Calculated properties

Q: What does DFT (PBEsol) give for neutral germanium on the gallium site (next to 1 Ga and 3 Te) in hexagonal CaGa2GeTe (P6_3mc) (cell size N_atoms = 30)?
A: The density of states within about 0.4 eV of the Fermi level is 0.162 states/eV per atom.

Task: estimate the PET-OMAD-S (machine-learned potential) result for Hf3TiNb2N6 (C2/m).
Answer: lowest optical phonon at the zone centre (negative if imaginary) 86.85 cm⁻¹

Q: What does DFT-LDA give for monoclinic HfTiN2 (C2/m)?
A: The density of states within about 0.2 eV of the Fermi level is 0.381 states/eV per atom.

Q: What does DFT (PBEsol) give for orthorhombic platinum monosilicide(001) (Pnma) (14.8 Å thin film)?
A: The surface energy is 1.73 J/m2.

Q: What does DFT (PBEsol) give for thallium on the lead site in cubic SrPbNb2O6 (Fm-3m) (sublattice concentration 1/4) (remark: doubtful: a reported test of magnetic order or of stability may not show what is said of it)?
A: The substitution energy is -1.06 eV.

Q: What does HSE03 give for chlorine on the oxygen site (next to 3 W) in hexagonal WMoO4 (P-6m2) (dopant: Cl, 25%)?
A: The theoretical widest gap near the Fermi level is 0.254 eV and the theoretical gap between filled and empty levels is 0.000 eV.

Task: estimate the r²SCAN+rVV10 result for nitrogen on the carbon site in hexagonal TaMoC2 (P-6m2) (sublattice concentration 1/24).
Answer: substitution energy -2.11 eV

Task: estimate the PW91 result for the (10-10) surface of ZnAl2 (P-3m1) (14.5 Å film).
Answer: density of states within about 0.2 eV of the Fermi level 0.336 states/eV per atom

Q: What does DFT (PBEsol) give for orthorhombic TiSi (titanium monosilicide) (Cmmm)?
A: The density of states within about 0.2 eV of the Fermi level is 0.568 states/eV per atom.

Task: estimate the optB88-vdW result for a neutral mercury vacancy (site 1 of 2) in rhombohedral HgZnS2 (R3m) (32-atom supercell, referenced to the pure elements) (remark: doubtful: it includes the strain energy of another functional's geometry).
Answer: formation energy 2.03 eV

Task: estimate the DFT (PBE) result for the (100) surface of orthorhombic TiSiO4 (titanium orthosilicate) (Cmmm) (6.3 Å thin film).
Answer: ionization energy 7.78 eV

Q: What does DFT (PBE) give for rhombohedral FePtSi4 (R-3m) (remark: doubtful: it includes the strain energy of another functional's geometry)?
A: The formation energy is -0.36 eV/atom.

Q: What does revPBE give for GaAl3N3P (P3m1)?
A: The density of states within about 0.2 eV of the Fermi level is 0.055 states/eV per atom.

Task: estimate the DFT-LDA result for tetragonal HfZrN2(101) (I4_1/amd) (8.1 Å thin film).
Answer: theoretical band gap 0.00 eV

Task: estimate the PBE+D3(BJ) result for a neutral selenium self-interstitial in B3 beryllium selenide (cell size N_atoms = 54).
Answer: theoretical widest gap near the Fermi level 2.505 eV and theoretical gap between filled and empty levels 2.505 eV
Experimentally, undoped BeSe (F-43m) has a band gap of 4.0 eV.

Q: What does r2SCAN meta-GGA give for α-trilithium nitride(10-10) (12.5 Å thin film)?
A: The electron affinity is 1.64 eV.

Task: estimate the SevenNet-0 (machine-learned potential) result for palladium on the ruthenium site in orthorhombic ruthenium diboride (sublattice concentration 1/16).
Answer: substitution energy 0.97 eV

Task: estimate the HSEsol result for marcasite-type iron diphosphide(010) (Pnnm) (16.8 Å thin film) (remark: doubtful: the step to a band edge, which was taken from another method's bands, may not hold here).
Answer: theoretical band gap 1.00 eV
Experimentally, bulk FeP2 (Pnnm) has a band gap of 0.37 eV.

Q: What does MACE-MPA-0 (machine-learned potential) give for a neutral tin vacancy in trigonal HfSnS2Se2 (P3m1) (24-atom supercell, referenced to the pure elements) (remark: doubtful: it includes the strain energy of another functional's geometry)?
A: The formation energy is 2.81 eV.

Q: What does PET-OMAD-S (machine-learned potential) give for tetragonal WAs (I4_1md)?
A: The formation energy is 0.12 eV/atom.

Q: What does TPSS give for tetragonal AlScGaN3(110) (I4mm) (8.6 Å thin film) (remark: doubtful: it includes the strain energy of another functional's geometry)?
A: The surface energy is 0.92 J/m2.

Task: estimate the r2SCAN meta-GGA result for trigonal AgInSn(11-20) (P3m1) (3.5 Å thin film).
Answer: work function 4.45 eV

Task: estimate the revPBE result for cubic Fe (elemental iron) (Fm-3m) (remark: doubtful).
Answer: density of states within about 0.2 eV of the Fermi level 1.604 states/eV per atom and mean Fermi velocity 3.761 10⁵ m/s

Task: estimate the DFT (PBE) result for a neutral oxygen vacancy in hexagonal KCaCO3F (P-6m2) (cell size N_atoms = 28).
Answer: theoretical widest gap near the Fermi level 3.248 eV and theoretical gap between filled and empty levels 3.248 eV